Calculated properties

polar o-Hf₀.₅Zr₀.₅O₂ with 6.25% of the cations replaced by Lu and 1.56% of the O sites left vacant as compensation, clamped to the polar phase's (111) plane at +2% biaxial strain, in its own lowest orientation, one quasi-random Hf15Zr15Lu2O63 cell; r²SCAN+rVV10; effective coordination number of lutetium 6.3; average bond length of Lu 2.230 Å; effective coordination number of hafnium 6.6; average bond length of Hf 2.141 Å; effective coordination number of zirconium 6.5; average bond length of Zr 2.149 Å